{"compound": "C16H20N8O8Zn", "space_group": "P-1", "method": "r2SCAN+rVV10", "energy above the convex hull [meV atom⁻¹]": 180, "energy of cohesion [eV/atom]": 4.80, "volumetric mass density [g cm⁻³]": 1.75}